{"formula": "bare RuAl (110) substrate", "case": "C atom (in C11H22HfN3; bonded to H and 2 C, and to Al and Ru of the surface) of reacted HfCp(NMe2)3 (split into C11H22HfN3 (on Al and Ru) and H (on Ru)), adsorption density 1.00 nm⁻²", "xc": "r²SCAN+rVV10", "remark": "other products may be lower", "interatomic distance between bonded C and H atoms [Å]": 1.13, "minimum bond distance r_min(C–C) [Å]": 1.45, "upper end of the C–C bond-length range [Å]": 1.49, "C–Al bond length to the surface [Å]": 2.15, "C–Ru bond length to the surface [Å]": 2.44, "height above the topmost non-hydrogen atom of the adsorbate-free surface [Å]": 1.7}
{"formula": "Ir", "sg": "Fm-3m", "case": "ledge along [010] on the (100)-oriented surface, average over 8-fold coordinated Ir atoms (neighbors within 3.25 Å) on the stepped (401) surface with 7.7 Å wide terraces and unreconstructed single-layer steps", "xc": "PBEsol", "outward displacement from the bulk position normal to the vicinal surface [Å]": -0.10, "average bond length change relative to bulk [%]": -1.6, "εd − EF (occupied states only) [eV]": -3.02}
{"formula": "second intermediate in the aqueous cleavage of the Ge-Si bond of Ge(SiH3)2(OH)-SiH3 (a cluster model of SiGe) by F⁻", "case": "3 further explicit waters, etchant at 1 mol/L, associative path; at this point: with the bond broken and a new group on the center", "xc": "ωB97M-V/SMD//B3LYP-D4", "Wiberg bond index of the Ge–Si bond to the leaving group": 0.13, "IAO partial charge of the central Ge [e]": 0.85, "q_IAO(leaving Si) [e]": -0.27, "Ge-F Wiberg bond order (new bond)": 0.52}
{"formula": "WSi2", "sg": "I4/mmm", "case": "slip by 1/2[1-11] on the (110) plane, slip between atomic layers 2.26 Å apart, 2% in-plane biaxial tension", "xc": "r2SCAN", "remark": "not checked against measurements", "γus (normal relaxation only) [mJ/m²]": 2433, "normalised shear displacement at the peak of the γ-line, out-of-plane relaxation only": 0.27, "maximum restoring stress, relaxation along the plane normal only [GPa]": 29.38}
{"formula": "ZrHfO4", "sg": "Pc", "case": "V_Zr, polar orthorhombic phase, Hf and Zr in alternate (001) planes, charge -1, spin 1/2, about C1 symmetry, nucleus: Hf with 7 O at 2.05 to 2.32 Å, 4.18 Å from the atom with the most spin", "xc": "r²SCAN on HSE06 geometries", "remark": "the state is in doubt; the isotropic part lacks core polarization", "isotropic hyperfine coupling constant of ¹⁷⁷Hf [MHz]": 1.49, "¹⁷⁷Hf anisotropic hyperfine parameter b (A∥ = a + 2b) [MHz]": 0.26}
{"formula": "Ti-N cleavage by F⁻(aq) in Ti(OH)3-NH2 (oxidized Ti nitride surface, cluster model)", "case": "3 added explicit waters, c(etchant) = 1 mol/L, via initial addition of the new group to the metal", "xc": "LC-ωPBE-D3(BJ)/SMD//B3LYP-D4", "remark": "this method missed its lab check; the metal has fewer neighbors than in many solids, so may react far more easily than its film; the metal may hold too few waters; ωB97M-V's barriers on metals are below measured ones", "overall free-energy barrier ΔG‡ (25 °C, largest climb from the reactants or any earlier minimum) [kJ/mol]": 25.0, "log10 of the Eyring rate constant per bond (s⁻¹) at 25 °C and 1 M etchant": 8.4}
{"formula": "CH2CHCCH adsorbed on Ni/Si-terminated NiSi(010) (axes b < a < c)", "xc": "detailed balance with unit sticking on r²SCAN+rVV10//rev-vdW-DF2", "remark": "the same calculation in rev-vdW-DF2 missed its lab check on binding energies", "log10 of the thermal desorption rate constant k_des in s⁻¹ at 200 °C": -21.6, "log10 of the thermal desorption rate constant k_des in s⁻¹ at 300 °C": -14.4, "log10 of the thermal desorption rate constant k_des in s⁻¹ at 400 °C": -9.3}
{"formula": "the gas-phase dissociation GeH2I → GeH2 + I", "xc": "ωB97M-V//ωB97X-D3(BJ)", "remark": "not checked against measurements", "ΔE_diss(0 K) [eV]": 1.70}
{"formula": "interstitial F in amorphous In-Ga-Zn oxide (In:Ga:Zn = 1:1:4)", "case": "at a site where it rests at charge -1 as a fluoride ion, with F bonded to Zn at 1.96 Å, Zn at 2.03 Å, Fermi level at the conduction band minimum, against ½F2", "xc": "HSE06", "remark": "a learned potential made the glass; not checked against measurements; one site in one model", "energy required to form the defect in charge state -1 [eV]": -3.11}
{"formula": "amorphous oxide with a metal composition of In:Ga:Zn = 2:1:1", "case": "Zn atom (neighbours O at 1.93, 1.95, 2.01 and 2.17 Å; nearest metal In at 2.97 Å; 2.18 Å from the defect) at an O vacancy (charge +1; the missing O was bonded to 3 In and 1 Zn; nearest metals In at 2.1 Å, Zn at 2.2 Å, In at 2.3 Å, In at 2.5 Å and Ga at 3.3 Å)", "xc": "HSE06 on r²SCAN geometries", "remark": "not checked against measurements; a learned potential made the glass; it may ionize in a larger cell; the isotropic part lacks core polarization; this form is never the stable one in HSE06", "contact hyperfine coupling to the Zn-67 nucleus [MHz]": 36.8, "smallest-magnitude principal value of the ⁶⁷Zn hyperfine tensor [MHz]": 35.2, "intermediate-magnitude ⁶⁷Zn A-tensor principal component [MHz]": 35.6, "⁶⁷Zn HFC tensor principal value of greatest magnitude [MHz]": 39.6}
{"formula": "bare AlN (10-10) substrate", "case": "Si atom (bonded to 2 H and 2 Cl) of intact adsorbed SiH2Cl2, adsorption density 1.08 nm⁻²", "xc": "r²SCAN on r²SCAN+rVV10 geometries", "remark": "at best metastable, as a reacted form is lower", "ground-state Bader charge of Si [e]": 2.71}
{"formula": "ε-TaN", "sg": "P-62m", "case": "r2SCAN lattice parameters and atomic positions", "xc": "LAK", "vF (Fermi-surface average) [×10⁵ m/s]": 7.96}